{"formula": "SrMg2InGe", "sg": "I4mm", "case": "Pb substituting for Mg, 1 in 10", "xc": "r2SCAN", "substitution energy [eV]": 0.91}